DFT results

Calculations on the Cu_Mo-B_i pair in Mo in Im-3m (108-site supercell, 1.87 Å apart, sharing no host neighbours, B beside 5 Mo) with r2SCAN yield a change in the relaxation volume on pairing of -2.3 Å³, a largest displacement of a host atom of 0.33 Å, a Bader charge of Cu of -0.40 e, a shortest Cu-Mo distance of 2.57 Å, a displacement of Cu off the lattice site of 0.47 Å and a Bader charge of B of -0.86 e.

Calculations on the Co_Al-N_i pair in Al in Fm-3m (108-site supercell, 3.46 Å apart, sharing 2 host neighbours, N beside 4 Al) with r2SCAN yield a change in the relaxation volume on pairing of 1.2 Å³, a largest displacement of a host atom of 0.18 Å, a Bader charge of Co of -1.37 e, a shortest Co-Al distance of 2.65 Å, a displacement of Co off the lattice site of 0.12 Å and a Bader charge of N of -2.47 e.